Simulation summary

formula & space group & system & method & separation of the neighboring phosphorus atoms pulled apart most under tensile loading to 0% strain [Å] & separation of the neighboring phosphorus atoms pulled apart most under tensile loading to 1% strain [Å] & separation of the neighboring phosphorus atoms pulled apart most under tensile loading to 2.5% strain [Å] & separation of the neighboring phosphorus atoms pulled apart most under tensile loading to 5% strain [Å] & separation of the neighboring phosphorus atoms pulled apart most under tensile loading to 7.5% strain [Å] & separation of the neighboring phosphorus atoms pulled apart most under tensile loading to 10% strain [Å] \\
\hline
P & Cmce, orthorhombic & black-phosphorus-type structure, axes a < c < b, in tension along [100], other stresses relaxed & r2SCAN+rVV10 & 2.211 & 2.220 & 2.234 & 2.258 & 2.282 & 2.306 \\